We ran r2SCAN ΔSCF on an In atom (with a share of the trapped electrons; neighbours O at 2.18, 2.19, 2.20 and 2.23 Å; nearest metal In at 2.86 Å; 1.82 Å from the defect) at an O vacancy (charge 0; the missing O was bonded to 3 In; nearest metals In at 1.8 Å, In at 1.8 Å, In at 2.5 Å, In at 3.4 Å and In at 3.7 Å) in amorphous In2O3 (remark: not checked against measurements; a learned potential made the glass) and found that its In 3d core-level shift (CLS) from the mean In binding energy in the pristine film is 0.21 eV.
When a Zn atom (bonded to 4 O; 2.32 Å from the defect) at interstitial H (charge -1; as a hydroxyl; nearest metals Zn at 2.3 Å, In at 2.5 Å, Zn at 2.5 Å, In at 2.6 Å and Ga at 2.7 Å) in In-Ga-Zn oxide (amorphous, 2:1:2 metal atomic ratio) is calculated with LAK on r2SCAN geometries (remark: such values missed their lab check; a learned potential made the glass; it may ionize in a larger cell; metals trap two of the electrons, and in HSE06 such forms are almost never as stable as charge +1; includes a lasting rearrangement of the glass), the ⁶⁷Zn quadrupole coupling constant (C_Q) is 22.7 MHz.
When Zn/Hf co-substituted wurtzite GaN with cation-site fractions of 12.5% Zn and 12.5% Hf (fully relaxed Ga36Zn6Hf6N48 supercell, one special quasi-random structure) is calculated with r2SCAN+rVV10 (remark: this method missed its lab check), the ε∞,⊥ is 5.79 and the ion-clamped dielectric constant parallel to c is 6.04.
When an O atom (bonded to 1 In and 2 Ga at 1.85 to 2.28 Å) in In-Ga-Zn oxide (amorphous, 2:2:1 metal atomic ratio) (defect-free, melt-quenched sample 7) is calculated with LAK on r2SCAN geometries (remark: such values missed their lab check; a learned potential made the glass), the nuclear quadrupole coupling constant C_Q of ¹⁷O is 5.61 MHz.
When gaseous n-C4F9 (name: nonafluorobutyl radical) is calculated with ωB97M-V//ωB97X-D3(BJ), the adiabatic ionisation potential (AIP) is 8.85 eV and the EA_adiab is 2.15 eV.
We ran PBE0-D3(BJ)//ωB97X-D3(BJ) on the gas-phase ligand exchange PtF6 + AlCl3 → PtClF5 + AlCl2F (remark: not checked against measurements; strong spin-orbit coupling is left out) and found that its reaction enthalpy ΔHr (298 K) is -100.5 kJ mol⁻¹.
We ran PBEsol ΔSCF on r2SCAN+rVV10 geometries on a C atom (bonded to 3 H and S) of intact adsorbed MeSH on pristine molybdenum (110) substrate (adsorption density 0.89 nm⁻²) (remark: its lab check passed, but had no case like this; at best metastable, as a reacted form is lower) and found that its carbon 1s electron binding energy below the Fermi level after calibration against a single experimental peak is 285.03 eV.
We ran r2SCAN+rVV10 on vacancy-compensated Ba-doped Hf0.5Zr0.5O2 (monoclinic, P21/c) with 3.12% Ba on cation sites and 1.56% vacancies on O sites (coherent with the (111) plane of the polar phase at +3% biaxial strain, in its own most stable orientation, one SQS supercell (Zr16Hf15BaO63)) and found that its Q_Bader(Ba), mean is 1.53 e, its Q_Bader(Hf), mean is 2.72 e, its Q_Bader(Zr), mean is 2.67 e and its Q_Bader(O), mean is -1.35 e.
We ran B3LYP-D4/C-PCM with no outer waters on aqueous-phase [ZrF(H2O)7]3+ (dodecahedral ligand environment, total spin 0) and found that its highest harmonic vibrational frequency is 3813 1/cm.
When cyclo-CH(O)CHCHCHCHCH_ads at the Rh(211) surface is calculated with rev-vdW-DF2 (remark: this method missed its lab check), the formation energy referenced to gas-phase H2O, CH4 and H2 is 5.04 eV.
We ran transition-state theory on r2SCAN+rVV10 on the reaction [C6H3N3]H* + RuO4 → [C6H3N3]ORuO2(OH)* at a full inhibitor layer of benzotriazole (bound by benzotriazole → C6H4N3* + ½ H2; 5.0 per nm²) on clean TiN(100) surface (1.78 nm² slab cell, gas phase at 10 Pa) (remark: not checked against measurements; from a constrained structure, not a true saddle; the adsorbed precursor is ionized, so this holds only at about one per cell; the true top may be higher; with estimated vibrations) and found that its Arrhenius Ea of the reaction from the adsorbed state at 250 °C is 0.66 eV, its log₁₀ of the Arrhenius prefactor for the surface reaction starting from the adsorbed state, in s⁻¹, at 250 °C is 10.8 and its log10 k_fwd (k_fwd in s⁻¹, adsorbed reactant) at 250 °C is 4.4.
We ran B2GP-PLYP-D3(BJ)//ωB97X-D3(BJ) on gaseous BH(NH2)2 (name: diaminoborane) (remark: not checked against measurements) and found that its adiabatic ionisation potential (AIP) is 9.31 eV.
We ran PBE0-D3(BJ) on gaseous Hf(iBu)Cl3 and found that its molecular dipole moment is 2.56 D, its HOMO energy, E_HOMO is -7.78 eV, its computed HOMO–LUMO gap is 6.14 eV, its E_ZPE is 324.5 kJ mol⁻¹, its S° at T = 298 K is 471 J/(mol K) and its harmonic frequency of the strongest IR band is 2750 1/cm.
We ran PBE0-D3(BJ) on gaseous LuMe3 and found that its Lu-C bond distance, center to ligand is 2.293 Å, its intrinsic atomic orbital charge on the central Lu is 1.41 e and its QTAIM atomic charge q(Lu) at the central atom is 1.95 e.
We ran transition-state theory on rev-vdW-DF2//r2SCAN+rVV10 (no better than guessing on published processes) on the initial uptake of tricarbonyl(trimethylenemethane)ruthenium after the inhibitor 3-hexyne (100 Pa; a full layer wherever it stays) on bare Ru(0001) versus amorphous Ta2O5 with 4.7 OH per nm² (precursor at 10 Pa) (remark: this method missed its lab check on sticking probabilities; first steps on ideal surfaces, not a film's selectivity; one patch of a glass that a learned potential made; the limits are for a further step that takes 1 s or no time; the slab has a lower form; this approach missed its lab check on selectivity; uptake on Ru(0001) is rough; uptake on Ta2O5 may be too low) and found that its lower bound on log10(r_uptake on Ru(0001) / r_uptake on Ta2O5) at 150 °C is -16.7, its lower bound on log10(r_uptake on Ru(0001) / r_uptake on Ta2O5) at 250 °C is -13.6, its lower bound on log10(r_uptake on Ru(0001) / r_uptake on Ta2O5) at 350 °C is -11.5, its log10(uptake rate on Ru(0001) / uptake rate on Ta2O5) at 150 °C, upper limit is -13.7, its log10(uptake rate on Ru(0001) / uptake rate on Ta2O5) at 250 °C, upper limit is -8.6 and its log10(uptake rate on Ru(0001) / uptake rate on Ta2O5) at 350 °C, upper limit is -6.1.
We ran B2GP-PLYP-D3(BJ)//ωB97X-D3(BJ) on the gas-phase ion-pair formation e⁻ + SiCl2(PMe3) → SiCl2⁻ + PMe3⁺ + e⁻ (remark: not checked against measurements) and found that its 0 K thermochemical threshold energy is 7.69 eV.
We ran DFT (r2SCAN) on P substituting for Si at the coincidence interface of Si-terminated CoSi2(111) with Ru(0001) (one solute atom per 0.86 nm², matched at 7:13 surface cells, rotated by 5.2°, Ru strained by 2% and 2%) (remark: not checked against measurements; an idealized interface, with no sites tried inside the Ru; the conductor would break within itself first) and found that its free-surface segregation energy from a substitutional site in bulk CoSi2 (negative if bound) (solute on the Ru fracture surface) is -0.91 eV.
We ran ωB97M-V/SMD//B3LYP-D4 on the aqueous cleavage of the Si-Si bond of Si(SiH3)(PH2)(OH)-SiH3 (a cluster model of silicon with phosphorus) by HF2⁻ (3 further explicit waters, etchant at 1 mol/L, associative path) (remark: this method missed its lab check) and found that its Gibbs free energy of the reactant complex relative to the separated reactants at 25 °C is 20.2 kJ mol⁻¹, its ΔG‡(TS1) relative to separated reactants (Si–F formation + 2 H transfers, 25 °C) is 49.6 kJ mol⁻¹, its G(adduct intermediate) − G(separated reactants) at 25 °C is 36.2 kJ mol⁻¹, its ΔG(25 °C) for separated reactants → TS2 (3 H transfers accompanying Si–Si cleavage) is 72.2 kJ mol⁻¹ and its product-complex free energy at 25 °C, referenced to the free reactants is -101.7 kJ mol⁻¹.
We ran CCSD(T)//ωB97X-D3(BJ) on dissociative electron ionisation of an isolated BBr3 molecule giving neutral BBr2, Br⁺ and 2 outgoing electrons (remark: not checked against measurements) and found that its 0 K thermochemical threshold energy is 15.86 eV.
We ran r2SCAN ΔSCF on r2SCAN+rVV10 geometries on a Si atom (bonded to 3 C and Cl) of intact adsorbed SiMe3Cl on clean α-Al2O3(0001) slab (adsorption density 0.73 nm⁻²) (remark: its lab check passed, but had no case like this; at best metastable, as a reacted form is lower) and found that its Si 2p3/2 core-level binding energy (CLBE, from the surface's pre-adsorption vacuum level, aligned to one measured peak) is 107.04 eV.
When P on the Cd site (P_Cd) in hawleyite (CdS) is calculated with G₀W₀@r2SCAN + r2SCAN relaxation energies (remark: an unsure finite-size correction; not converged with the cell's size; not checked against measurements), the (3+/+) charge transition level above the VBM is 1.08 eV.
When the reaction [CoCl2]2(g) + 2 SiH2Cl2(g) → Co2Si(s) + SiCl4(g) + 4 HCl(g) is calculated with ωB97M-V with measured sublimation enthalpies and rev-vdW-DF2's formation energy of the solid (remark: this method missed its lab check), the reaction enthalpy at 298 K is -2.05 eV.
When F2 on the fluorinated β-Ga2O3(010) surface carrying 2.9 terminal and 8.7 bridging F atoms per nm² (molecular adsorption, coverage 0.73 nm⁻²) is calculated with r2SCAN+rVV10 (remark: not checked against measurements; the surface is metastable, as it has a lower form; at best metastable, as a reacted form is lower in r2SCAN+rVV10), the ΔE_ads (negative means binding) is -0.38 eV.
When a C atom (in C4H4S; bonded to H and C, and to 3 Ru of the surface) of reacted thiophene (rearranged) on pristine ruthenium (0001) substrate (adsorption density 0.99 nm⁻²) is calculated with r2SCAN on r2SCAN+rVV10 geometries (remark: other products may be lower), the atoms-in-molecules (AIM) charge on C in the ground state is -0.41 e, the Bader charge of C with the core hole (hole charge included) is -1.12 e and the Bader electron gain ΔN of the adsorbate in response to core ionization (overestimates the transferred charge) is 1.02.